Calculated properties

aqueous oxidation of the Si-H bond of Si(OH)-H on an edge of a ten-atom cage cut from silicon and capped with H, as on a (100) face (a cluster model of silicon) by H2O2 with F⁻, 3 further explicit waters, etchant at 1 mol/L, its parts already together, an alternative to the lowest path found, multistep oxidation by PBE0-D3(BJ)/SMD//B3LYP-D4 (remark: this method missed its lab check) -> Δ‡G at 25 °C (greatest increase from the reactants or any preceding local minimum) 86.0 kJ/mol
HF/H3PO4-induced Si–N scission in Si(CH3)2(NH2)-NHSiH3 (a cluster mimicking SiCN) in aqueous medium, 3 further explicit waters, etchant at 1 mol/L, its parts already together, associative path by PBE0-D3(BJ)/SMD//B3LYP-D4 (remark: this method missed its lab check; ωB97M-V's Si-N barriers are far below those from measured etch rates) -> Δ‡G at 25 °C (greatest increase from the reactants or any preceding local minimum) 38.1 kJ/mol, log₁₀(k_TST/s⁻¹) per bond (25 °C, [preassociated etchant] = 1 M) 6.1
silicon nitride wet-etch step in which water, aided by H3PO4, cleaves the Si–N bond of Si(NH2)2-NH in the ring cluster model Si(NH2)2NH(SiH2NH) in aqueous solution, 3 further explicit waters, etchant at 1 mol/L, associative path by PBE0-D3(BJ)/SMD//B3LYP-D4 (remark: this method missed its lab check; ωB97M-V's Si-N barriers are far below those from measured etch rates) -> Δ‡G at 25 °C (greatest increase from the reactants or any preceding local minimum) 15.3 kJ/mol, log10 of the pseudo-first-order Eyring rate constant per bond in s⁻¹ at 25 °C and 1 mol/L etchant 10.1
Si-Si scission by HF2⁻(aq) (Si model cluster: SiH2(SiH3)-SiH3), no further explicit waters, etchant at 1 mol/L, an alternative to the lowest path found, direct path with no adduct by r2SCAN-D4/SMD//B3LYP-D4 (remark: this method missed its lab check; with so few waters the barrier may be far off) -> Δ‡G at 25 °C (greatest increase from the reactants or any preceding local minimum) 76.3 kJ/mol